DFT results

Calculations on ordered HgBeSe$_{0.5}$Te$_{1.5}$ (P3m1) (+2.4% biaxial strain parallel to (10$\bar{1}$0), zero out-of-plane strain) with PBEsol yield a strain-induced change in total energy of 11.32 meV atom⁻¹ and a mean in-plane stress (negative in compression) of 2.711 GPa.

Calculations on tiemannite (HgSe) (+2.4% shear, axes [110] and [001]) with r²SCAN yield a strain-induced change in total energy of 1.082 meV atom⁻¹ and a shear stress of 0.500 GPa.

With PET-OMat-S (machine-learned potential), we obtain for ordered AgGe$_{0.5}$Si$_{0.5}$Te$_{2}$ (Fmm2) (uniaxial strain ε = -1% along [001]) a strain-induced change in total energy of 0.182 meV atom⁻¹ and a uniaxial stress σ (positive in tension) of -0.184 GPa.

Calculations on UAsTe (P4/nmm) (biaxially strained by +1.5% in the (001) plane) with MACE-MPA-0 (machine-learned potential) yield a strain-induced change in total energy of 4.051 meV atom⁻¹ and a mean in-plane stress (negative in compression) of 1.726 GPa.

Calculations on LuNi$_{5}$ (P6/mmm) (uniaxial strain ε = +2% along [0001]) with PET-OMat-S (machine-learned potential) yield a strain-induced change in total energy of 3.984 meV atom⁻¹ and a uniaxial stress σ (positive in tension) of 4.840 GPa.

With MACE-MPA-0 (machine-learned potential), we obtain for Sr$_{3}$Al$_{3}$Si$_{2}$SbO$_{14}$ (P321) (biaxially strained by +0.75% in the (0001) plane) a strain-induced change in total energy of 0.782 meV atom⁻¹ and a mean in-plane stress (negative in compression) of 1.258 GPa.

With PET-OMat-S (machine-learned potential), we obtain for LaPtGa$_{2}$ (Cmmm) (-4.5% biaxial strain parallel to (010), zero out-of-plane strain) a strain-induced change in total energy of 58.07 meV atom⁻¹ and a mean in-plane stress (negative in compression) of -10.55 GPa.

With PBEsol, we obtain for ordered BaSn$_{0.25}$Ge$_{0.75}$O$_{3}$ (P1) (+2% biaxial strain parallel to (001), zero out-of-plane strain) (remark: doubtful: two programs disagree under PBEsol) a strain-induced change in total energy of 4.929 meV atom⁻¹.

With EAM (force field), we obtain for NiPtAg$_{4}$Cu$_{10}$ (Pm) (uniaxial strain ε = +1.5% along [001]) a strain-induced change in total energy of 1.433 meV atom⁻¹ and a uniaxial stress σ (positive in tension) of 2.265 GPa.

With MACE-MPA-0 (machine-learned potential), we obtain for Y$_{2}$Zn$_{17}$ (R$\bar{3}$m) (+2.4% biaxial strain parallel to (0001), zero out-of-plane strain) a strain-induced change in total energy of 10.04 meV atom⁻¹ and a mean in-plane stress (negative in compression) of 3.925 GPa.

With CHGNet 0.3.0 (machine-learned potential), we obtain for γ-Nb$_{4}$N$_{3}$ (I4/mmm) (+4.5% shear, axes [001] and [100]) a strain-induced change in total energy of 1.705 meV atom⁻¹ and a shear stress of 1.217 GPa.

Calculations on Pb$_{3}$Te$_{2}$Br$_{2}$ (C2/m) (biaxially strained by -0.75% in the (001) plane) with PET-MAD-S 1.6 (machine-learned potential) yield a strain-induced change in total energy of 0.624 meV atom⁻¹ and a mean in-plane stress (negative in compression) of -0.346 GPa.

Calculations on ordered Mg$_{0.5}$Zn$_{0.5}$S (P$\bar{4}$m2) (biaxially strained by -0.75% in the (001) plane) with LDA yield a strain-induced change in total energy of 0.580 meV atom⁻¹ and a mean in-plane stress (negative in compression) of -0.582 GPa.

With SevenNet-0 (machine-learned potential), we obtain for ordered Hf$_{0.5}$Zr$_{0.25}$Ti$_{0.25}$Si (Pm) (uniaxial strain ε = -4.5% along [100]) a strain-induced change in total energy of 22.82 meV atom⁻¹ and a uniaxial stress σ (positive in tension) of -9.695 GPa.

With PBEsol, we obtain for In3Ga3PSb5 (Pmm2) (-1.2% biaxial strain in the (001) plane) (remark: doubtful) a strain-induced change in total energy of 3.081 meV atom⁻¹.

Calculations on Sc$_{4}$NiPt$_{3}$Cu$_{4}$Sn$_{4}$ (P$\bar{4}$3m) (+3% biaxial strain parallel to (001), zero out-of-plane strain) with PBEsol (remark: doubtful) yield a strain-induced change in total energy of 22.35 meV atom⁻¹.

Calculations on ordered K$_{0.5}$Na$_{0.5}$Sr$_{0.5}$Ca$_{0.5}$I$_{3}$ (R3) (uniaxial strain ε = +1% along [11$\bar{2}$0]) with PBEsol yield a strain-induced change in total energy of 0.144 meV atom⁻¹ and a uniaxial stress σ (positive in tension) of 0.120 GPa.

Calculations on In3Ga4P3Sb4 (R3m) (+0.75% uniaxial strain along [0001]) with PET-MAD-S 1.6 (machine-learned potential) yield a strain-induced change in total energy of 0.474 meV atom⁻¹ and a uniaxial stress σ (positive in tension) of 0.734 GPa.

Calculations on Fe$_{2}$CrCSn (P4/mmm) (biaxially strained by +1% in the (001) plane) with rVV10 yield a strain-induced change in total energy of 2.623 meV atom⁻¹ and a mean in-plane stress (negative in compression) of 3.687 GPa.

With PBEsol, we obtain for stannite-type Cu$_{2}$CdSnTe$_{4}$ (biaxially strained by -2.4% in the (110) plane) a strain-induced change in total energy of 9.539 meV atom⁻¹ and a mean in-plane stress (negative in compression) of -2.123 GPa.

Calculations on BaTiSe3 (P3m1) (+1.5% shear strain between [0001] and [11-20]) with optB88-vdW yield a strain-induced change in total energy of 0.548 meV atom⁻¹ and a shear stress of 0.424 GPa.

Calculations on AlBiS (Cmc2$_{1}$) (biaxially strained by -2% in the (001) plane) with vdW-DF (remark: doubtful) yield a strain-induced change in total energy of 5.920 meV atom⁻¹.

With PET-MAD-S 1.6+D3(BJ) (machine-learned potential), we obtain for ZnGaF$_{5}$ (Immm) (uniaxial strain ε = +1.5% along [100]) a strain-induced change in total energy of 1.744 meV atom⁻¹ and a uniaxial stress σ (positive in tension) of 2.980 GPa.

With r²SCAN, we obtain for V$_{5}$Ir (Cmmm) (biaxially strained by +3% in the (100) plane) (remark: doubtful) a strain-induced change in total energy of 19.66 meV atom⁻¹.